| crystal | symmetry | case | theory | remark | E_surf [J/m^2] |
|---|---|---|---|---|---|
| (112̄0) rhombohedral Ti₄C₃Bi surface | R3̄m, No. 166 | 4.7 Å thick layer | DFT-LDA | doubtful: it includes the strain energy of another functional's geometry | 2.9 |